First-principles data

beta-silicon nitride, (P_Si–C_N) defect complex, charge -1, spin 1/2, on the N site with 3 Si at a mean 1.74 Å, about Cs symmetry, nucleus: Si with 4 N at 1.71 to 1.75 Å, 2.91 Å from the atom with the most spin, mean of 2 alike by DD-PBE0 on HSE06 geometries (remark: this charge is never the stable one; the isotropic part lacks core polarization) → Si-29 contact hyperfine constant -12.2 MHz, ²⁹Si anisotropic hyperfine parameter b (with A∥ = a + 2b) -0.46 MHz
alpha-quartz silica, Ag_Si defect, charge -2, spin 1/2, about C2 symmetry, nucleus: Si with 4 O at 1.59 to 1.62 Å, 6.23 Å from the atom with the most spin, mean of 2 alike by PBEsol on HSE06 geometries (remark: the isotropic part lacks core polarization) → Si-29 contact hyperfine constant -1.59 MHz, ²⁹Si anisotropic hyperfine parameter b (with A∥ = a + 2b) -0.17 MHz
silicon (Si), Mg_Si defect, charge +1, spin 3/2, about Td symmetry, nucleus: Si with 3 Si at 2.33 Å and 1 Mg at 2.59 Å, 2.59 Å from the atom with the most spin, mean of 4 alike by HSE06 hybrid DFT (remark: the isotropic part lacks core polarization) → Si-29 contact hyperfine constant -20.1 MHz, ²⁹Si anisotropic hyperfine parameter b (with A∥ = a + 2b) -13.5 MHz
Si2N2O (Cmc21), vacancy of N next to interstitial H, charge +1, spin 1/2, about C1 symmetry, nucleus: Si with 1 H at 1.55 Å, 1 O at 1.59 Å and 2 N at 1.69 to 1.71 Å, 3.52 Å from the atom with the most spin, mean of 2 alike by r2SCAN on HSE06 geometries (remark: this charge is never the stable one; the isotropic part lacks core polarization) → Si-29 contact hyperfine constant -199 MHz, ²⁹Si anisotropic hyperfine parameter b (with A∥ = a + 2b) -18.2 MHz
4H-silicon carbide, (V_C–B_Si) defect complex, 4H polytype, charge 0, spin 1/2, on the hexagonal site of C and the quasi-cubic site of Si, about Cs symmetry, nucleus: Si with 3 C at 1.88 Å, with the most spin by DD-PBE0 on HSE06 geometries (remark: the isotropic part lacks core polarization) → Si-29 contact hyperfine constant -372 MHz, ²⁹Si anisotropic hyperfine parameter b (with A∥ = a + 2b) -49.6 MHz
zinc blende SiGe, V_Ge defect, an ordered alloy, charge -2, spin 1, about D2d symmetry, nucleus: Si with 3 Ge at 2.43 to 2.50 Å, with the most spin, mean of 4 alike by PBEsol on HSE06 geometries (remark: a lower, rearranged state exists; the state is in doubt; the isotropic part lacks core polarization) → Si-29 contact hyperfine constant -188 MHz, ²⁹Si anisotropic hyperfine parameter b (with A∥ = a + 2b) -6.58 MHz